With r²SCAN+rVV10, we obtain for (NH4)2TiF6 [P-3m1] an E_f of -1.81 eV atom⁻¹. With r²SCAN+rVV10, we obtain for K2UTiSe4 [P2/m] an occupied Ti 3d band centre relative to the VBM of -1.71 eV, a per-atom electron population of the occupied Se(4p) states of 4.8 and an occupied Se 4p band centre relative to the VBM of -3.25 eV. With r²SCAN+U, we obtain for CaMnF4 [P4/nbm] a hole effective mass m_h* in the (001) plane of 12 m0 and a hole effective mass along the c axis of 12 m0. With r²SCAN+rVV10, we obtain for TlAgCd2Cl8 [P2/m] an n-type DOS effective mass of 0.63 m0, an electron effective density of states (Nc) at 300 K of 1.3e+19 per cm³, an energy of the next conduction band above the lowest one of 2.84 eV, an effective mass of a hole (m*_h) of 1.7 m0, a valence-band density-of-states effective mass of 5.9 m0 and a 300 K effective density of valence-band states N_V of 3.6e+20 per cm³. With DFT-r2SCAN, we obtain for MnPt2Cu6 [C2/m] a bulk modulus of 175 GPa. Calculations on CsErGeTe3 [P2_1/m] with DFT-HSE06 (remark: 4f levels left out) yield a calculated electronic band gap of 1.17 eV. With DFT-r2SCAN, we obtain for La4Pd12Al [Im-3m] an average QTAIM charge of La of 1.55 e, an average QTAIM charge of Pd of -0.66 e and an average QTAIM charge of Al of 1.74 e. Calculations on C2H4O [P2_1/c] with r²SCAN+rVV10 yield a m_e* at 10° from the (100) plane normal of 0.62 m0, a m_e* (10° from [001]) of 1.0 m0 and an electron m* (∥ b) of 1.1 m0. Calculations on NaTlNbCl6 [P-31c] with r²SCAN+rVV10 yield a hole effective mass m_h* in the (001) plane of 4.5 m0 and a hole effective mass along the c axis of 3.3 m0. Calculations on Zr2AuAl [Pmmm] with DFT-r2SCAN yield a spectral width of the indefinite-permittivity range of 0.00 eV and an interband ε_2 averaged over 800–2500 nm of 30. With DFT-HSE06, we obtain for AgInCl5 [C2/c] a calculated smallest direct band-gap energy E_g,dir of 1.63 eV. With DFT-r2SCAN, we obtain for Ca2Mn2Si2C [C2/m] a per-atom electron population of the occupied Mn(3d) states of 5.7, an E_F-referenced center of mass of the occupied Mn 3d partial DOS of -3.01 eV, a per-atom electron population of the occupied Si(3p) states of 3.6, an E_F-referenced center of mass of the occupied Si 3p partial DOS of -2.81 eV, a per-atom electron population of the occupied C(2p) states of 3.5 and an E_F-referenced center of mass of the occupied C 2p partial DOS of -3.49 eV.